[DFT (PBEsol)] Ca₂NbSnO₆ (calcium niobium tin oxide) [P4/mmm, tetragonal]: cell volume per atom = 12.9 A^3/atom